Calculated properties

## CeLaBr6 (space group P-6)
r2SCAN+U results
conduction-band density-of-states effective mass: 18 m₀
conduction band effective density of states N_c at 300 K: 2e+21 cm^-3
energy distance to the next-lowest conduction band with the same spin orientation: 0.00 eV
spin splitting between the conduction band edges: 0.89 eV
effective mass of holes: 33 m₀
hole DOS mass m_dh: 13 m₀

## BaGdCuO5B (space group P4bm)
DFT-r2SCAN results
conduction-band density-of-states effective mass: 1.8 m₀
conduction band effective density of states N_c at 300 K: 6.1e+19 cm^-3
energy distance to the next-lowest conduction band with the same spin orientation: 2.85 eV
effective mass of holes: 0.58 m₀
hole DOS mass m_dh: 2.2 m₀
effective density of states at the valence band edge at 300 K: 8.2e+19 cm^-3

## BaK2P2O7 (space group R32)
DFT-r2SCAN results
conduction-band density-of-states effective mass: 0.53 m₀
conduction band effective density of states N_c at 300 K: 9.7e+18 cm^-3
energy separation between the two lowest conduction bands: 1.87 eV
effective mass of holes: 22 m₀
hole DOS mass m_dh: 21 m₀
effective density of states at the valence band edge at 300 K: 2.4e+21 cm^-3

## PuBiLi2S4 (space group P2/m)
DFT-r2SCAN results
conduction-band density-of-states effective mass: 19 m₀
conduction band effective density of states N_c at 300 K: 2e+21 cm^-3
energy distance to the next-lowest conduction band with the same spin orientation: 0.00 eV
effective mass of holes: 30 m₀
hole DOS mass m_dh: 11 m₀
effective density of states at the valence band edge at 300 K: 8.9e+20 cm^-3

## LiNbO3-type ScFeO3
r2SCAN+U results
conduction-band density-of-states effective mass: 19 m₀
conduction band effective density of states N_c at 300 K: 2e+21 cm^-3
energy distance to the next-lowest conduction band with the same spin orientation: 0.02 eV
effective mass of holes: 5.3 m₀
hole DOS mass m_dh: 18 m₀
effective density of states at the valence band edge at 300 K: 2e+21 cm^-3

## zinc-blende beryllium oxide
DFT-r2SCAN results
conduction-band density-of-states effective mass: 1.0 m₀
conduction band effective density of states N_c at 300 K: 2.6e+19 cm^-3
effective mass of holes: 1.5 m₀
hole DOS mass m_dh: 5.1 m₀
effective density of states at the valence band edge at 300 K: 2.9e+20 cm^-3
energy separation between the two highest valence bands: 0.00 eV

## FeCoGe2O6 (space group C2/c)
r2SCAN+U results
conduction-band density-of-states effective mass: 0.36 m₀
conduction band effective density of states N_c at 300 K: 5.5e+18 cm^-3
energy distance to the next-lowest conduction band with the same spin orientation: 0.98 eV
effective mass of holes: 16 m₀
hole DOS mass m_dh: 12 m₀
effective density of states at the valence band edge at 300 K: 1e+21 cm^-3

## cubic antiperovskite Mg3PN
DFT-r2SCAN results
conduction-band density-of-states effective mass: 0.71 m₀
conduction band effective density of states N_c at 300 K: 1.5e+19 cm^-3
energy separation between the two lowest conduction bands: 0.00 eV
effective mass of holes: 0.69 m₀
hole DOS mass m_dh: 1.4 m₀
effective density of states at the valence band edge at 300 K: 4.1e+19 cm^-3

## Cs2CaCrBr6 (space group C2/m)
r2SCAN+U+rVV10 results
conduction-band density-of-states effective mass: 7.1 m₀
conduction band effective density of states N_c at 300 K: 4.7e+20 cm^-3
energy distance to the next-lowest conduction band with the same spin orientation: 1.88 eV
effective mass of holes: 6.0 m₀
hole DOS mass m_dh: 5.7 m₀
effective density of states at the valence band edge at 300 K: 3.4e+20 cm^-3

## hafnium pyrophosphate (space group P-1)
DFT-r2SCAN results
conduction-band density-of-states effective mass: 1.7 m₀
conduction band effective density of states N_c at 300 K: 5.7e+19 cm^-3
energy separation between the two lowest conduction bands: 0.08 eV
effective mass of holes: 8.2 m₀
hole DOS mass m_dh: 13 m₀
effective density of states at the valence band edge at 300 K: 1.1e+21 cm^-3

## PdNi2Rb2S4 (space group Fmmm)
DFT-r2SCAN results
conduction-band density-of-states effective mass: 3.8 m₀
conduction band effective density of states N_c at 300 K: 1.8e+20 cm^-3
energy separation between the two lowest conduction bands: 0.26 eV
effective mass of holes: 4.2 m₀
hole DOS mass m_dh: 7.0 m₀
effective density of states at the valence band edge at 300 K: 4.7e+20 cm^-3

## Ga2BaSe4 (space group Cccm)
r2SCAN+rVV10 results
conduction-band density-of-states effective mass: 0.37 m₀
conduction band effective density of states N_c at 300 K: 5.7e+18 cm^-3
energy separation between the two lowest conduction bands: 1.02 eV
effective mass of holes: 1.0 m₀
hole DOS mass m_dh: 2.4 m₀
effective density of states at the valence band edge at 300 K: 9.5e+19 cm^-3

## RuCuRbF6 (space group C2/c)
DFT-r2SCAN results
conduction-band density-of-states effective mass: 19 m₀
conduction band effective density of states N_c at 300 K: 2.1e+21 cm^-3
energy distance to the next-lowest conduction band with the same spin orientation: 0.32 eV
effective mass of holes: 6.0 m₀
hole DOS mass m_dh: 7.9 m₀
effective density of states at the valence band edge at 300 K: 5.6e+20 cm^-3

## InAlB2O6 (space group R-3)
DFT-r2SCAN results
conduction-band density-of-states effective mass: 0.64 m₀
conduction band effective density of states N_c at 300 K: 1.3e+19 cm^-3
energy separation between the two lowest conduction bands: 2.47 eV
effective mass of holes: 3.3 m₀
hole DOS mass m_dh: 8.7 m₀
effective density of states at the valence band edge at 300 K: 6.5e+20 cm^-3

## C4H4BrCsN2O3 (space group P21/c)
r2SCAN+rVV10 results
conduction-band density-of-states effective mass: 10 m₀
conduction band effective density of states N_c at 300 K: 8.4e+20 cm^-3
energy separation between the two lowest conduction bands: 0.00 eV
effective mass of holes: 16 m₀
hole DOS mass m_dh: 9.9 m₀
effective density of states at the valence band edge at 300 K: 7.8e+20 cm^-3

## FeCaP4O12 (space group C2/c)
r2SCAN+U results
conduction-band density-of-states effective mass: 25 m₀
conduction band effective density of states N_c at 300 K: 3.2e+21 cm^-3
energy distance to the next-lowest conduction band with the same spin orientation: 0.03 eV
hole DOS mass m_dh: 28 m₀
effective density of states at the valence band edge at 300 K: 3.7e+21 cm^-3
energy separation to the next valence band of the same spin: 1.49 eV

## Zn3Cr4P6O24 (space group P-1)
r2SCAN+U results
conduction-band density-of-states effective mass: 6.5 m₀
conduction band effective density of states N_c at 300 K: 4.2e+20 cm^-3
energy distance to the next-lowest conduction band with the same spin orientation: 0.00 eV
effective mass of holes: 7.0 m₀
hole DOS mass m_dh: 7.8 m₀
effective density of states at the valence band edge at 300 K: 5.5e+20 cm^-3

## ReNaK2Cs2O6 (space group C2/m)
DFT-r2SCAN results
conduction-band density-of-states effective mass: 1.5 m₀
conduction band effective density of states N_c at 300 K: 4.5e+19 cm^-3
energy separation between the two lowest conduction bands: 0.47 eV
effective mass of holes: 8.4 m₀
hole DOS mass m_dh: 15 m₀
effective density of states at the valence band edge at 300 K: 1.5e+21 cm^-3

## Cs2KLiSe2 (space group Ibam)
r2SCAN+rVV10 results
conduction-band density-of-states effective mass: 0.30 m₀
conduction band effective density of states N_c at 300 K: 4.1e+18 cm^-3
energy separation between the two lowest conduction bands: 0.10 eV
effective mass of holes: 2.1 m₀
hole DOS mass m_dh: 5.6 m₀
effective density of states at the valence band edge at 300 K: 3.3e+20 cm^-3

## C14H14CdO8 (space group P-1)
r2SCAN+rVV10 results
conduction-band density-of-states effective mass: 5.7 m₀
conduction band effective density of states N_c at 300 K: 3.4e+20 cm^-3
energy separation between the two lowest conduction bands: 0.21 eV
effective mass of holes: 7.2 m₀
hole DOS mass m_dh: 8.3 m₀
effective density of states at the valence band edge at 300 K: 6e+20 cm^-3

## KSrNpO4 (space group I4mm)
DFT-r2SCAN results
conduction-band density-of-states effective mass: 4.0 m₀
conduction band effective density of states N_c at 300 K: 2e+20 cm^-3
energy distance to the next-lowest conduction band with the same spin orientation: 0.06 eV
spin splitting between the conduction band edges: 0.41 eV
effective mass of holes: 2.7 m₀
hole DOS mass m_dh: 2.6 m₀

## lutetium oxybromide (space group P4/nmm)
r2SCAN+rVV10 results
conduction-band density-of-states effective mass: 0.62 m₀
conduction band effective density of states N_c at 300 K: 1.2e+19 cm^-3
energy separation between the two lowest conduction bands: 0.26 eV
effective mass of holes: 1.7 m₀
hole DOS mass m_dh: 1.8 m₀
effective density of states at the valence band edge at 300 K: 6.1e+19 cm^-3

## KFePdF6 (space group P312)
r2SCAN+U results
conduction-band density-of-states effective mass: 14 m₀
conduction band effective density of states N_c at 300 K: 1.3e+21 cm^-3
energy distance to the next-lowest conduction band with the same spin orientation: 0.03 eV
spin splitting between the conduction band edges: 0.27 eV
effective mass of holes: 17 m₀
hole DOS mass m_dh: 13 m₀

## ZnNiSi2O6 (space group C2/c)
r2SCAN+U results
conduction-band density-of-states effective mass: 0.49 m₀
conduction band effective density of states N_c at 300 K: 8.6e+18 cm^-3
energy distance to the next-lowest conduction band with the same spin orientation: 0.22 eV
effective mass of holes: 6.3 m₀
hole DOS mass m_dh: 7.0 m₀
effective density of states at the valence band edge at 300 K: 4.7e+20 cm^-3

## Zn2Rb3Cs3O5 (space group Cm)
DFT-r2SCAN results
conduction-band density-of-states effective mass: 0.42 m₀
conduction band effective density of states N_c at 300 K: 6.7e+18 cm^-3
energy separation between the two lowest conduction bands: 1.56 eV
effective mass of holes: 18 m₀
hole DOS mass m_dh: 19 m₀
effective density of states at the valence band edge at 300 K: 2.1e+21 cm^-3

## strontium lutetium oxide (space group Cmcm)
DFT-r2SCAN results
conduction-band density-of-states effective mass: 0.70 m₀
conduction band effective density of states N_c at 300 K: 1.5e+19 cm^-3
energy separation between the two lowest conduction bands: 0.32 eV
effective mass of holes: 2.3 m₀
hole DOS mass m_dh: 4.0 m₀
effective density of states at the valence band edge at 300 K: 2e+20 cm^-3

## UNaRb2Br6 (space group P21/c)
r2SCAN+U results
conduction-band density-of-states effective mass: 16 m₀
conduction band effective density of states N_c at 300 K: 1.6e+21 cm^-3
energy distance to the next-lowest conduction band with the same spin orientation: 0.00 eV
spin splitting between the conduction band edges: 0.16 eV
hole DOS mass m_dh: 25 m₀
effective density of states at the valence band edge at 300 K: 3.2e+21 cm^-3

## NaK3H4 (space group Cmmm)
DFT-r2SCAN results
conduction-band density-of-states effective mass: 0.66 m₀
conduction band effective density of states N_c at 300 K: 1.3e+19 cm^-3
energy separation between the two lowest conduction bands: 0.61 eV
effective mass of holes: 3.1 m₀
hole DOS mass m_dh: 5.0 m₀
effective density of states at the valence band edge at 300 K: 2.8e+20 cm^-3

## C22H24Cl4Cu2N6S2 (space group P-1)
r2SCAN+rVV10 results
conduction-band density-of-states effective mass: 21 m₀
conduction band effective density of states N_c at 300 K: 2.3e+21 cm^-3
energy distance to the next-lowest conduction band with the same spin orientation: 0.75 eV
hole DOS mass m_dh: 13 m₀
effective density of states at the valence band edge at 300 K: 1.2e+21 cm^-3
energy separation to the next valence band of the same spin: 0.07 eV

## Cs3TlV2O8 (space group P-3m1)
DFT-r2SCAN results
conduction-band density-of-states effective mass: 20 m₀
conduction band effective density of states N_c at 300 K: 2.2e+21 cm^-3
energy separation between the two lowest conduction bands: 1.16 eV
effective mass of holes: 3.9 m₀
hole DOS mass m_dh: 12 m₀
effective density of states at the valence band edge at 300 K: 1.1e+21 cm^-3

## C7H14CuN4S2 (space group P21)
r2SCAN+rVV10 results
conduction-band density-of-states effective mass: 14 m₀
conduction band effective density of states N_c at 300 K: 1.3e+21 cm^-3
energy distance to the next-lowest conduction band with the same spin orientation: 0.00 eV
spin splitting between the conduction band edges: 2.97 eV
effective mass of holes: 4.7 m₀
hole DOS mass m_dh: 3.8 m₀

## MoTlBr6 (space group P-1)
r2SCAN+U+rVV10 results
conduction-band density-of-states effective mass: 0.89 m₀
conduction band effective density of states N_c at 300 K: 2.1e+19 cm^-3
energy distance to the next-lowest conduction band with the same spin orientation: 0.15 eV
effective mass of holes: 4.7 m₀
hole DOS mass m_dh: 5.4 m₀
effective density of states at the valence band edge at 300 K: 3.2e+20 cm^-3